Computed values

Interstitial Li next to interstitial O in diamond cubic Si (Fd-3m) (charge +1) was studied in r²SCAN (remark: such values missed their lab check; one k-point can split like atoms by about 0.3 eV; the frozen core may make Si's shifts 10 to 20% too large), where its defect-induced change in the 2p binding energy of one silicon atom 1.9 Å from the center of the defect (initial-state model, relative to the perfect crystal) equals 0.85 eV, its defect-induced change in the 2p binding energy of one silicon atom 2.1 Å from the center of the defect (initial-state model, relative to the perfect crystal) equals 0.77 eV, its defect-induced change in the 2p binding energy of one silicon atom 2.6 Å from the center of the defect (initial-state model, relative to the perfect crystal) equals 0.30 eV, its Si 2p binding-energy shift from the defect-free crystal in the initial-state approximation (average of 2 atoms 2.8 Å from the defect center) equals 0.24 eV, its Si 2p binding-energy shift from the defect-free crystal in the initial-state approximation (average of 2 atoms 3.1 Å from the defect center) equals 0.55 eV and its Si 2p binding-energy shift from the defect-free crystal in the initial-state approximation (average of 2 atoms 3.2 Å from the defect center) equals 0.50 eV.